the reaction MoHCp(CO)3* → MoH(CO)3* + (Cp)* on Mo(110) precovered with 9.1 NH per nm² (simulation cell of 1.75 nm² in the surface plane) was studied in r2SCAN+rVV10//rev-vdW-DF2 (remark: the same calculation in rev-vdW-DF2 missed its lab check on clean surfaces' barriers; the layer has a lower arrangement that the search missed; the barrier may be far too high, as the path may not begin at the reactant's lowest pose; only an estimate, as no saddle converged; the clean surface's value is doubtful), where its ΔE_a,app (covered − clean), with gas-phase reference states equals 1.87 eV.